Computed values

α-cristobalite SiO2(101) surface with 4.9 single silanol groups per nm², band of the antisymmetric deformation of CH3 bonded to In (4 modes per cell) at the reacting site after the step O-H* + InMe3 → O-InMe2* + CH4, supercell cross-section 1.6 nm²
functional: r2SCAN+rVV10
remark: such values missed their lab check in r2SCAN+rVV10; the product may have lower forms
ω_harm (intensity-weighted mean): 1443 cm-1
harmonic frequency with H replaced by D: 1044 cm-1

N on O's site in amorphous In-Ga-Zn oxide (In:Ga:Zn = 3:2:1), at an O site originally bonded to Ga at 1.88 Å, Ga at 1.89 Å, In at 2.25 Å, In at 2.29 Å
functional: HSE06 hybrid DFT
remark: a learned potential made the glass; not checked against measurements, and a related check on crystals missed; one site in one model
energy change on filling the oxygen vacancy from ½N2 (charge 0 before and -1 after, Fermi level at the conduction band edge, negative if favourable): 0.08 eV
energy change on filling the oxygen vacancy from ½N2 (charge +2 before and -1 after, Fermi level at the conduction band edge, negative if favourable): -0.33 eV

the aqueous equilibrium [Co(H2O)6]³⁺ + C2H6O7P2²⁻ ⇌ [Co(C2H6O7P2)(H2O)4]⁺ + 2 H2O, ligand, in any protonation state: 1-hydroxyethane-1,1-diphosphonate
functional: PBE0-D3(BJ)/SMD//B3LYP-D4 with 12 explicit outer waters
remark: the same calculation in ωB97M-V/SMD missed its lab check; the method's mean absolute error on like measurements is 2.2 log units
log stability constant (log₁₀ K) at 25 °C: 9.9

monoclinic HfO2 (P21/c), aluminum substitutional on hafnium paired with lithium at an interstitial site, most stable configuration of each charge state
functional: DD-r2SCAN
remark: not checked against measurements
relaxation volume in charge state 0: -2.5 Å^3
biaxial strain coefficient of the formation energy, (001) plane, tensile strain positive, charge state q = 0: 159 meV/%
formation energy change per unit tensile strain under [100] uniaxial stress, defect charge 0: 20 meV/%